Simulation summary

Crystal; Space group; Theory; Remark; DOS within ~0.2 eV of EF [states/eV per atom]
tetragonal Ca2 Ga2 Sr1; #127; r2SCAN meta-GGA; doubtful; 0.553